Formula, Space group, System, Method, Remark, Result
RaAg2SnS4, I222, "(010) surface, 3.6 Å film", SCAN+rVV10, -, electron affinity χ 3.7 eV
Ag2CuInS4, I-4, "(1 0 0) face, 11.2 Å film", HSEsol, -, density of electronic states g(E) within roughly 0.2 eV on either side of the Fermi level 0.300 states/eV per atom
Ta4C5, I4/m, -, GGA-PBEsol, -, enthalpy of formation -0.2 eV per atom
Yb5Cu2Cd, I4/mcm, "neutral Cd-on-Yb antisite defect (14-fold site), 32-atom cell", r²SCAN, "doubtful: the average over energy may be far from the value at the Fermi level itself, and can even change the other way", density of electronic states g(E) within roughly 0.4 eV on either side of the Fermi level 5.791 states/eV per atom
TiTa8, I4/mmm, "(1 0 0) face, 19.6 Å film", r²SCAN+SOC, doubtful: it includes the strain energy of another functional's geometry, specific surface energy 2.7 J/m2
CaAg2S2, P-3m1, "(11-20) face, 4.1 Å film", HSE, -, E_vac − E_VBM 5.3 eV
Ge4SSe3, P21, "substitutional Sb on the Ge site (site 4 of 4), 1 in 16", SG4, doubtful: it includes the strain energy of another functional's geometry, ΔE_sub 0.6 eV
CaCdV2O7, C2, -, LDA+U, doubtful, directional harmonic mean hole mass ⟨1/m_h*⟩⁻¹ 3.283 mₑ